DFT results

We ran DFT (r2SCAN) on orthorhombic YbB2O4 [Pbcn] and found that its rms displacement along one axis at 0 K (Yb) is 0.035 Å, its rms displacement along one axis at 0 K (B) is 0.055 Å and its rms displacement along one axis at 0 K (O) is 0.062 Å.

We ran DFT (r2SCAN) on CeScSi-type TiGdGe and found that its rms displacement at 298 K (Gd, c) is 0.075 Å, its rms displacement at 298 K (Gd, perpendicular to c) is 0.076 Å, its rms displacement at 298 K (Ti, c) is 0.072 Å, its rms displacement at 298 K (Ti, perpendicular to c) is 0.085 Å, its rms displacement at 298 K (Ge, c) is 0.077 Å and its rms displacement at 298 K (Ge, perpendicular to c) is 0.076 Å.

When Fe2TaTe3 [P21/m] is calculated with r²SCAN+rVV10, the mean phonon frequency (Fe) is 194 cm-1, the mean phonon frequency (Ta) is 114 cm-1 and the mean phonon frequency (Te) is 119 cm-1.

We ran HSE06+SOC on holes in PbZrO4 [I41/a] and found that its Seebeck coefficient at 300 K (doping 1e+18 per cm³) is 648 μV/K, its Seebeck coefficient at 300 K (doping 1e+19 per cm³) is 450 μV/K, its Seebeck coefficient at 300 K (doping 1e+20 per cm³) is 256 μV/K and its Seebeck coefficient at 300 K (doping 1e+21 per cm³) is 95 μV/K.

When pyrochlore Tc2Sm2O7 is calculated with DFT (r2SCAN), the nearest neighbours (Tc–O) is 2.02 Å and the nearest neighbours (Sm–O) is 2.24 Å.

When trigonal strontium zinc vanadium fluoride SrZnVF6 [P312] is calculated with r²SCAN+U, the rms displacement along one axis at 0 K (Sr) is 0.042 Å, the rms displacement along one axis at 0 K (Zn) is 0.044 Å, the rms displacement along one axis at 0 K (V) is 0.044 Å and the rms displacement along one axis at 0 K (F) is 0.068 Å.

When rhombohedral sodium thallium oxide NaTlO2 [R-3m] (300 K) is calculated with DFT (r2SCAN), the lattice thermal conductivity is 5.7 W/(m K), the isotopically pure lattice thermal conductivity is 5.7 W/(m K), the lattice thermal conductivity in 100 nm grains is 4.0 W/(m K), the lattice thermal diffusivity is 2.1 mm²/s, the isochoric heat capacity is 2.70 MJ/(m³ K) and the heat capacity weighted anharmonic linewidth percent of frequency is 4.4.

When V2O3 [C2/c] is calculated with r²SCAN+U, the isochoric specific heat at 298 K is 0.617 J/(g K).

When holes in monoclinic YTaO4 (yttrium tantalate) [P2_1/c] is calculated with r²SCAN+SOC, the Seebeck coefficient at 600 K (doping 1e+18 per cm³) is 836 μV/K, the Seebeck coefficient at 600 K (doping 1e+19 per cm³) is 638 μV/K, the Seebeck coefficient at 600 K (doping 1e+20 per cm³) is 440 μV/K and the Seebeck coefficient at 600 K (doping 1e+21 per cm³) is 249 μV/K.

When orthorhombic silver rhenium chloride Ag3ReCl8 [C222] is calculated with r²SCAN+rVV10, the net moment is 0.19 μB/atom.

We ran HSE06+SOC on holes in rhombohedral CdCN2 (cadmium cyanamide) [R-3m] and found that its highest power factor over relaxation time (300 K) is 57 ×10¹⁰ W/(m K² s), its highest power factor over relaxation time (600 K) is 110 ×10¹⁰ W/(m K² s) and its highest power factor over relaxation time (900 K) is 150 ×10¹⁰ W/(m K² s).

When tetragonal La2GeMoO8 [I-4] is calculated with DFT (r2SCAN), the elastic constant (C16) is -31.7 GPa.

We ran r²SCAN+U on Ca2MnFeO5 [Pnma] (at 300 K) and found that its lattice thermal conductivity is 4.3 W/(m K), its isotopically pure lattice thermal conductivity is 4.3 W/(m K), its lattice thermal conductivity in 100 nm grains is 3.3 W/(m K), its lattice thermal diffusivity is 1.6 mm²/s, its isochoric heat capacity is 2.68 MJ/(m³ K) and its heat capacity weighted anharmonic linewidth percent of frequency is 2.6.

We ran DFT (r2SCAN) on orthorhombic MgB4 (magnesium tetraboride) [Pnma] and found that its rms displacement along one axis at 298 K (Mg) is 0.094 Å and its rms displacement along one axis at 298 K (B) is 0.062 Å.

We ran DFT (r2SCAN) on orthorhombic Mg3V2O8 (magnesium orthovanadate) [Cmce] and found that its highest phonon frequency is 959 cm-1, its highest longitudinal phonon frequency at gamma is 959 cm-1, its mean phonon frequency is 421 cm-1, its Debye temperature of the mean phonon frequency is 808 K, its widest phonon gap is 152 cm-1 and its zero point energy is 78.3 meV/atom.

When BaAg4S3 [Cmcm] is calculated with DFT (r2SCAN) (remark: has imaginary modes), the most imaginary phonon frequency is -31 cm-1, the highest phonon frequency is 295 cm-1 and the highest longitudinal phonon frequency at gamma is 280 cm-1.